First-principles data

compound  symmetry  theory  shear modulus G [GPa]  elastic modulus [GPa]
Sc₅Te₄Se₄  C2/m  r2SCAN+rVV10  23  57
Ni₃GaN  Pm3̄m  r2SCAN meta-GGA  72  195
CdScO₂  R3̄m  r2SCAN meta-GGA  42  112
Mg₂Al₂Si₆C₇O₃  P3̄m1  r2SCAN+rVV10  162  383
Y₅Cu₂O₄(OH)₂Se₂S₂  R3̄m  r2SCAN+D4  32  86
SrSc₇As₄S₄  R3̄m  r2SCAN meta-GGA  61  149
AgGaO₂  P4̄m2  r2SCAN meta-GGA  29  81
ZrNbTe₈  P4/mcc  r2SCAN+rVV10  26  63
TiNbTc  I4mm  r2SCAN meta-GGA  88  228
Ba₅Ru₄O₁₅  R3̄m  r2SCAN meta-GGA  57  147
InV₃O₈  P2₁/m  r2SCAN meta-GGA  14  35
L12 Pt₃Ge  Pm3̄m  r2SCAN meta-GGA  52  146
In₂GaAlAs₄  Pc  r2SCAN meta-GGA  36  91
Mg₂₆SnAs₁₈  R3̄m  r2SCAN+rVV10  28  73
KMo₂O₄  C2/c  r2SCAN meta-GGA  45  119
CaYAlTiO6  P-1  r2SCAN meta-GGA  117  295
Mg3Cr2F12  P21212  r2SCAN meta-GGA  45  113
SrSc₂RuGe  P4/nmm  r2SCAN meta-GGA  42  105
Mn(NO₃)₂  Pa3̄  r2SCAN+rVV10  9  25
Ba₈Pt₃P  R3̄m  r2SCAN+rVV10  6  16
Ba₂Zr₆N₉  P3̄1m  DFT (PBEsol)  91  229
LiBeAlSi₃As₆  P2₁  r2SCAN meta-GGA  45  111
AgCr₂O₄  Fd3̄m  r2SCAN meta-GGA  32  91
LiNiPO₄  Cmcm  r2SCAN+U+rVV10  74  188